Formula & Symmetry & Method & Remark & Result \\
\hline
Tl2Pd3PtSe6 & R-3m & DFT-r2SCAN & - & highest hole effective mass in any crystal direction 2.04 m₀; separation ΔE between the top valence band and the next lower band at the hole band edge 0.76 eV; smallest energy separation to the next band among states near the valence band maximum 0.24 eV; splitting between the spin-up and spin-down valence band maxima 0.00 eV \\
Hf3OS5 & P2_1/m & r²SCAN+rVV10 & - & highest hole effective mass in any crystal direction 6.15 m₀; separation ΔE between the top valence band and the next lower band at the hole band edge 0.25 eV; smallest energy separation to the next band among states near the valence band maximum 0.12 eV; splitting between the spin-up and spin-down valence band maxima 0.00 eV \\
CdZnInOF5 & Pna2_1 & r²SCAN+rVV10 & or more & highest hole effective mass in any crystal direction 50 m₀ \\
NaAgGaAlO4 & P2/m & r²SCAN+rVV10 & or more & highest hole effective mass in any crystal direction 50 m₀ \\
Ge2SeS & P2_1/m & r²SCAN+D4 & - & highest hole effective mass in any crystal direction 1.76 m₀; separation ΔE between the top valence band and the next lower band at the hole band edge 1.01 eV; smallest energy separation to the next band among states near the valence band maximum 0.63 eV; splitting between the spin-up and spin-down valence band maxima 0.00 eV \\